Calculated properties

compound	space group	case	functional	remark	surface energy [J/m2]	lab value
hcp Co(0001)	-	12.1 Å slab	DFT (PBE)	-	2.11	Co (β (HCP), P63/mmc): mean surface energy 2.1 J/m²
PdTiSi₂(010)	#26	4.8 Å slab	optB88-vdW	doubtful: it includes the strain energy of another functional's geometry	1.38	-